hybrid DFT (HSE06) run on MgV2O3 (Immm) finished: calculated least direct gap = 3.65 eV, density = 4.96 g/cm³, energy above competing phases = 1 meV/atom
DFT (r2SCAN) run on Cu3S2 (R-3m) finished: volume = 15.6 Å³/atom
r²SCAN+rVV10 run on CsSn15Te15F (P1) finished: volume = 33.0 Å³/atom
r²SCAN+rVV10 run on ordered Hg0.125Cd0.875Te (F-43m) finished: formation energy = -0.47 eV/atom
r²SCAN+rVV10 run on K2Bi(BO3)(CO3) (R-3m) finished: formation energy = -1.96 eV/atom
DFT (r2SCAN) run on In8Ga6AlMoF32 (P-1) finished: volume = 15.4 Å³/atom
r²SCAN+rVV10 run on Th3C4As (I-42m), (001) surface finished: surface energy = 0.91 J/m2
DFT (r2SCAN) run on Ru3Pt (Pmma) finished: formation energy = 0.03 eV/atom
DFT (r2SCAN) run on Pd3As (Pnma), (011) surface (remark: on (011), with the saddle 0.06 eV below the gas) finished: barrier to splitting gaseous H2 in r2SCAN = 0 eV
hybrid DFT (HSE06) run on ordered ZnSn0.5Si0.5As2 (I-42m) finished: calculated band gap = 0.78 eV
r²SCAN+rVV10 run on SrSiF (R-3m) finished: density = 3.76 g/cm³, energy above competing phases = 43 meV/atom, cohesive energy = 4.87 eV/atom
DFT (r2SCAN) run on wolframite-type MgMoO4 (P2/c), interstitial He finished: binding energy of one added He atom = -1.38 eV, volume that one added He atom takes up = 5.9 Å³, change of the cell's net moment with one He atom added = 0.00 μB
DFT (r2SCAN) run on russellite Bi2WO6 finished: electron self-trapping energy = 0.18 eV, depth of the self-trapped electron's level = 0.92 eV
DFT (r2SCAN) run on ScZr2Ni2 (C2/m), (10-1) surface, spin polarization neglected finished: surface energy = 1.61 J/m2
r²SCAN+U run on VO2(M), element: O finished: energy of a vacancy of O in a face = 2.87 eV
DFT (LDA) run on LiSi2N3 (Cmc2_1) finished: bulk modulus = 166 GPa
DFT (r2SCAN) run on CaZn(CO3)2 (R-3) finished: density = 3.50 g/cm³, energy above competing phases = 1 meV/atom, cohesive energy = 5.59 eV/atom [expt.: density 3.45 g/cm³ (minrecordite, given as specific gravity)]
hybrid DFT (HSE06) run on Ag3TiTaS6 (P3) finished: calculated band gap = 1.66 eV
DFT (r2SCAN) run on Na3Ca12Bi4Se3Br9 (Pm-3n), (100) surface finished: surface energy = 0.34 J/m2
RPBE run on α-MnBi, (11-22) surface, slab: large finished: adsorption energy of H by RPBE = 0.26 eV, adsorption energy of S by RPBE = -0.73 eV, adsorption energy of H less that of S by RPBE = 1.00 eV
r²SCAN+U run on Ni5Cr2O8 (Immm) finished: shear modulus = 101 GPa, Young's modulus = 257 GPa
r²SCAN+rVV10 run on In2Se (P-3m1) finished: magnetic moment = 0.00 μB/atom
DFT (r2SCAN) run on Mg2Ti3N2 (P-3m1) finished: density = 3.70 g/cm³, energy above competing phases = 70 meV/atom, cohesive energy = 4.99 eV/atom, states at Fermi level = 0.43 per eV per atom
DFT (r2SCAN) run on Ag5MgBeAl5Te12 (C2), (20-1) surface finished: surface energy = 0.33 J/m2
DFT (r2SCAN) run on rutile NbO2 (P42/mnm) finished: magnetic moment = 0.00 μB/atom
r²SCAN+rVV10 run on CuPuOS (P4/nmm) (remark: the magnetic order is undecided) finished: magnetic moment = 1.25 μB/atom
DFT (r2SCAN) run on ThNiCu2 (R-3m), (10-14) surface, spin polarization neglected finished: work function = 3.32 eV
G0W0 from r²SCAN run on KNa2BiO4 (C2/m) finished: calculated band gap by G0W0 = 3.10 eV
DFT (r2SCAN) run on Cu31S16 (P1) finished: formation energy = -0.20 eV/atom
DFT (r2SCAN) run on Sc7Hg4B12 (R-3m), (001) surface finished: work function = 4.41 eV
DFT (r2SCAN) run on Sc13Ru7IrPt6Si (P1), (310) surface finished: surface energy = 1.90 J/m2
DFT (r2SCAN) run on HfZrS3 (C2/m) finished: shear modulus = 52 GPa, Young's modulus = 131 GPa